Simulation summary

W₂SSe₃ (Pmn2₁, No. 31), two-dimensional crystal, 3-layer slab by HSE06@PBE (remark: doubtful) => electron affinity 4.02 eV
Pb₂SSe(110) (P4/mmm, No. 123), 12.2-Å-thick slab by HSE06@PBE => electron affinity 3.19 eV
BiSbSTe₂ (R3m, No. 160), two-dimensional crystal, 2-layer slab by HSE06@PBE (remark: doubtful) => electron affinity 3.82 eV
GaAlSb2 (Cm), (010) surface, 8.8 Å film by DFT (LDA) => electron affinity 4.02 eV
Pb₅S₃Se₂(010) (Immm, No. 71), 9.2-Å-thick slab by DFT (r2SCAN) => electron affinity 3.43 eV
GaAlPSb(112̄0) (R3m, No. 160), 6.1-Å-thick slab by DFT-PBEsol => electron affinity 5.01 eV
rutile SnO2 (P42/mnm), (001) surface, 6.4 Å film by PBE0@PBE => electron affinity 5.58 eV; vs expt.: SnO2 (P42/mnm): electron affinity = 4.8 eV
Sn₂S₃Se (Cm, No. 8), two-dimensional crystal, 2-layer slab by PBE0@PBE (remark: doubtful) => electron affinity 4.61 eV
rock-salt AlN(110), 7.2-Å-thick slab by DFT-PBE => electron affinity 3.72 eV; vs expt.: AlN (wurtzite, P63mc): electron affinity = 1.9 eV (298 K)
SnGeO₄(110) (I4₁md, No. 109), 6.9-Å-thick slab by DFT-PBE => electron affinity 6.33 eV
AlGa₂N₃(100) (Imm2, No. 44), 4.7-Å-thick slab by HSE06@PBE => electron affinity 3.72 eV
Cd₂ZnSe₃(100) (I4̄m2, No. 119), 6.4-Å-thick slab by DFT-PBEsol => electron affinity 4.19 eV
cubic SrF₂(311), 10.6-Å-thick slab by DFT-PBE => electron affinity 1.56 eV
HfGeO4 (Cmmm), (010) surface, 6.7 Å film by DFT-PBEsol => electron affinity 5.73 eV
B1 MgSe(001), 16.3-Å-thick slab by DFT-PBEsol => electron affinity 3.43 eV
Ge₂NI (Pmn2₁, No. 31), two-dimensional crystal, 1 layer thick by DFT-PBE => electron affinity 4.15 eV
Ge2Sc2SeTe4 (Cm), (010) surface, 5.8 Å film by hybrid DFT (HSE06) => electron affinity 3.39 eV
Na₅Cl₃Br₂(100) (C2/m, No. 12), 13.6-Å-thick slab by BLYP => electron affinity 1.21 eV
2H-SnS2 (P-3m1), sheet, 4 layers by hybrid DFT (HSE06) => electron affinity 4.99 eV; vs expt.: SnS2 (P-3m1): electron affinity = 4.2 eV
BiTeI (P3m1, No. 156), two-dimensional crystal, 2-layer slab by revPBE+D3(BJ) (remark: doubtful) => electron affinity 3.62 eV
HfZrS4 (C2/m), sheet, 2 layers by HSE06@PBE => electron affinity 4.91 eV
Y₂ScGaN₄(112̄0) (R3m, No. 160), 4.9-Å-thick slab by DFT-PBEsol => electron affinity 2.99 eV
HfTiO₄(001) (P2₁, No. 4), 5.0-Å-thick slab by DFT-PBEsol => electron affinity 2.02 eV
Au₂O₃(010) (Fdd2, No. 43), 9.7-Å-thick slab by DFT-PBE => electron affinity 6.33 eV
rutile (TiO₂), (001) slab, 4.5-Å-thick slab by vdW-DF => electron affinity 3.95 eV; vs expt.: TiO2 (rutile, P42/mnm): electron affinity = 4 eV (single crystal, vacuum-reduced n-type, derived using Au work function 4.9 eV, Au Schottky barrier height)
BiSbSeTe₂, neutral Va_{Te} defect (next to 2 Bi and 1 Sb) in a sheet, simulation box of 20 atoms by DFT (r2SCAN) (remark: doubtful) => electron affinity 4.32 eV
GaVC₂(112̄0) (P6₃mc, No. 186), 6.6-Å-thick slab by PW91 => electron affinity 4.10 eV
SrMgF₄(010) (Cmc2₁, No. 36), 7.4-Å-thick slab by PBE0@PBE => electron affinity 1.08 eV
ZnO, (101̄0)-cut slab, thickness: approx. 11 Å by DFT-PBE => electron affinity 4.93 eV
CsRbSnF₆(112̄0) (P3m1, No. 156), 9.3-Å-thick slab by hybrid DFT (HSE06) => electron affinity 2.49 eV
beta-Sn₃N₄(0001) (P6₃/m, No. 176), 8.6-Å-thick slab by hybrid DFT (HSE06) => electron affinity 5.33 eV
Ge₂PBr (Pmn2₁, No. 31), two-dimensional crystal, 2-layer slab by DFT-PBE => electron affinity 4.16 eV